First-principles data

| crystal | space group | case | method | remark | isotropic ¹⁷O hyperfine coupling a [MHz] | axial ¹⁷O hyperfine coupling b (A∥ = a + 2b) [MHz] |
|---|---|---|---|---|---|---|
| HfO2 | Pca21 | Ti on Hf's site, charge -1, spin 1/2, about C1 symmetry, nucleus: O with 2 Hf at 2.02 to 2.10 Å and 1 Ti at 2.10 Å, 2.1 Å from the atom with the most spin | r2SCAN on HSE06 geometries | the electron may be partly the host's own; in a test radical the isotropic part was over 25% off the all-electron value | 1.82 | -1.47 |
| monoclinic ZrO2 | - | Mg_Zr-Vac_O complex, charge -1, spin 1/2, on the O site with 3 Zr at a mean 2.09 Å, about C1 symmetry, nucleus: O with 4 Zr at 2.16 to 2.28 Å, 2.23 Å from the atom with the most spin | r2SCAN on HSE06 geometries | in a test radical the isotropic part was over 25% off the all-electron value | -7.81 | -1.59 |